[Ru(C2H3N3)2(H2O)4]²⁺(aq) (octahedral, singlet, ligand bound by 2 ring N, protonated at ring N ×2; ligand, in any protonation state: 1,2,4-triazole) was studied in B3LYP-D4/C-PCM with 12 explicit outer waters, where its avg. d(Ru–N_ring) equals 2.035 Å, its Ru–water bond distance (avg.) equals 2.170 Å, its no. of H-bonds donated to outer H₂O equals 8 and its number of HOH···solute hydrogen bonds from the outer waters equals 4.